Calculations on Bi₄NO₄Br (No. 12) with DFT (PBEsol) yield a ⟨dNN⟩ (Br site, 8-fold coordination) of 3.188 angstrom.